Formula & System & Functional & Remark & Result \\
\hline
non-crystalline In-Ga oxide of metal composition In:Ga = 2:1 & In atom (bonded to 6 O; 3.30 Å from the defect) at interstitial H (charge +1; as a hydroxyl; nearest metals In at 2.5 Å, In at 2.6 Å, In at 2.7 Å, In at 2.7 Å and Ga at 3.2 Å) & LAK on r2SCAN geometries & such values missed their lab check, which had only other elements; a learned potential made the glass; the sign means little, as η is near 1 & quadrupole coupling constant C_Q of ¹¹⁵In 212 MHz \\
low-density amorphous structure of InGaZnO4 at 5.24 grams per cubic centimetre & In atom (with a share of the trapped electrons; neighbours O at 2.10, 2.19, 2.34 and 2.63 Å; nearest metal Zn at 2.86 Å; 2.0 Å from the defect) at an O vacancy with one H 3.1 Å away (charge -1; as H on metal; the missing O was bonded to 1 In, 2 Ga and 1 Zn; the metals nearest to the vacant site are Zn at 1.6 Å, In at 2.0 Å, Ga at 2.3 Å, In at 3.2 Å and Ga at 3.4 Å) & LAK on r2SCAN geometries & such values missed their lab check, which had only other elements; a learned potential made the glass; it may ionize in a larger cell; metals trap two of the electrons, and in HSE06 such forms are almost never as stable as charge +1; the sign means little, as η is near 1 & quadrupole coupling constant C_Q of ¹¹⁵In -304 MHz; quadrupole asymmetry parameter η 0.92 \\